{"compound": "H at the Cu(111)/bcc Ta(110) coincidence interface", "system": "solute coverage 1 atom per 0.78 nm², 14:10 coincidence cell, 10.2° rotation, Ta strained 3.1% and -2.7%", "method": "PBEsol", "remark": "not checked against measurements; an idealized interface, with no sites tried inside the Ta", "segregation energy from interstitial solution in bulk copper to the energetically most favourable site (negative if bound) [eV]": -0.69}
{"compound": "N at the Σ5 (310)[001] symmetric tilt grain boundary in fcc Cu", "system": "most stable interstitial site, one solute atom per 0.81 nm²", "method": "r2SCAN", "remark": "this method missed its lab check", "segregation energy with respect to the interstitial solute in bulk Cu (negative if bound) [eV]": -0.92}